Calculations on Rb<sub>2</sub>ZrAs<sub>2</sub>S<sub>6</sub> in P-3 with r2SCAN+rVV10 yield a mean Bader basin volume (Rb) of 27.5 Å³, a mean Bader basin volume (Zr) of 12.7 Å³, a mean Bader basin volume (As) of 19.9 Å³ and a mean Bader basin volume (S) of 31.0 Å³.